Simulation summary

wurtzite ZnO with silicon substituted on 4.17% of cation sites and a compensating cation-vacancy concentration of 4.17% of cation sites, stress-free, Zn44Si2O48 SQS supercell, one configuration by DFT (r2SCAN) (remark: the same calculation in r2SCAN+rVV10 missed its lab check) => optical permittivity perpendicular to c 4.10, optical permittivity along c 4.17
molybdenum phosphide in P-6m2, freestanding 0.8-nm-thick (0001)-oriented thin film, 5-atomic-layer slab, Mo termination on both surfaces, 300 K, current ∥ [11-20] by DFT (r2SCAN) (remark: not checked against measurements; magnetic here, unlike the bulk, perhaps spuriously; functionals differ widely on its moments) => ballistic conductance per width 7.11 G₀/nm, ballistic conductance per cross-sectional area 0.693 ×10¹⁵ S/m², ratio to the bulk's ballistic conductance per area 1.16, ratio to the bulk's conductivity (at the same constant relaxation time) 0.734, share of the ballistic conductance in the majority spin channel 42 %
amorphous In-Ga-Zn oxide (In:Ga:Zn = 1:3:6), O atom (bonded to 1 Ga and 2 Zn; 2.85 Å from the defect) at an O vacancy holding one H (charge -1; as H on metal; the missing O was bonded to 1 Ga and 2 Zn; nearest metals Ga at 1.5 Å, Zn at 1.7 Å, Zn at 1.8 Å, Zn at 2.7 Å and Ga at 3.3 Å) by HSE06 on r2SCAN geometries (remark: such values missed their lab check; a learned potential made the glass; metals trap two of the electrons, and in HSE06 such forms are almost never as stable as charge +1) => quadrupole coupling C_Q of ¹⁷O 4.39 MHz
the gas-phase dissociation SeCl(NHMe) → Se(NHMe) + Cl by ωB97M-V//ωB97X-D3(BJ) (remark: not checked against measurements) => bond dissociation energy at 0 K 2.57 eV
(2×1)-reconstructed Si(100) surface with each dimer atom capped by one H, C atom (in C4H12NSi; bonded to 2 H, N and C; one of 2 alike) of the adsorbed product of the step Si-H* + SiH2(NEt2)2 → Si-SiH2(NEt2)* + HNEt2, coverage 0.85 × 10¹⁴ cm⁻² by HSE06 ΔSCF on r2SCAN+rVV10 geometries (remark: its lab check passed, but had no case like this; the product may have lower forms) => core-level C 1s binding energy (from the vacuum level of the adsorbate-free surface, calibrated to one measured line) 290.53 eV
Al substituting for Si at the coincidence interface of tetragonal WSi2(110) with Ti-terminated TiN(111), one solute per 0.71 nm² of interface, lattice-matched at 4:9 surface cells with a 0.2° twist, mismatch strain of 1.2% and 0.4% taken up by TiN by DFT (r2SCAN) (remark: not checked against measurements; an idealized interface, with no sites tried inside the TiN; the conductor would break within itself first) => free-surface segregation energy from a substitutional site in bulk WSi2 (negative if bound) (solute on the WSi2 fracture surface) -0.17 eV
reaction Ru(CH3NC(CH3)NCH2)(Me-amd)(CO)2* → Ru(Me-amd)(CO)2* + CH3NC(CH3)NCH2* on Ru(10-15), Me-amd: N,N'-dimethylacetamidinate by harmonic transition-state theory on rev-vdW-DF2 (remark: this method missed its lab check on barriers; further bonds break past the saddle) => log10 of the forward rate constant in s⁻¹ (200 °C) 7.6, log10 of the forward rate constant in s⁻¹ (300 °C) 8.5, log10 of the forward rate constant in s⁻¹ (400 °C) 9.1, log10 of the backward rate constant in s⁻¹ (300 °C, per site at unit coverages) -5.9
zircon-type hafnium silicate, H–H defect pair (H_{i}–H_{i}), most favourable atomic arrangement for each defect charge by DD-r2SCAN (remark: not checked against measurements) => relaxation volume (charge 0) 3.3 Å³, slope of the formation energy with tensile biaxial strain in the (001) plane (charge 0) -115 meV/%, slope of the formation energy with tensile strain under uniaxial stress along [100] (charge 0) -54 meV/%
ordered Hf0.5Zr0.5O2 in Pc, vacant Zr site, total magnetic moment 0 μB for q = 0 and 1 μB for q = -1 by DD-r2SCAN (remark: the same atoms are lower as another defect) => mass-weighted displacement ΔQ between the charge states (0/-1) 6.40 amu^½ Å, largest displacement of an atom between the charge states (0/-1) 1.07 Å
clean (111) surface of copper, reaction Ru(EtCp)2 → C14H17Ru* + H* (by C-H scission; Ru(EtCp)2 = bis(ethylcyclopentadienyl)ruthenium) at a full inhibitor layer of 1-octanethiol (bound by OctSH → C8H17S* + ½ H2; 6.1 per nm²), 10 Pa gas pressure, 1.48 nm² cell by transition-state theory on optB88-vdW//r2SCAN+rVV10 (remark: not checked against measurements; a structure isn't fully relaxed; a surface atom is drawn up, over an unknown barrier; from a constrained structure, not a true saddle; the final products' energy is unknown; with estimated vibrations) => log10 of the net rate per site in s⁻¹, ignoring competing reactions (150 °C) -102.9, log10 of the net rate per site in s⁻¹, ignoring competing reactions (250 °C) -83.4, log10 of the net rate per site in s⁻¹, ignoring competing reactions (350 °C) -70.0
an extra Co atom in amorphous Si2N2O, mean over cells' lowest sites by DD-PBE0 on r2SCAN geometries (remark: not checked against measurements; a learned potential made the glass; the guest binds to a flaw of the glass in some cells; this method may prefer other sites) => transition level above valence band (+1/0) 2.99 eV, transition level above valence band (0/-1) 4.19 eV
amorphous SiO2 with 4.1 OH/nm², reaction OH* + CF3COOH → O2CCF3* + H2O, slab cell with a surface area of 1.45 nm² by rev-vdW-DF2//r2SCAN+rVV10 (remark: r2SCAN+rVV10 missed its lab check on barriers; one patch of a glass that a learned potential made; the slab has a lower form) => activation barrier (from the adsorbed state) 1.10 eV, transition-state energy (relative to the separated reactants) 0.17 eV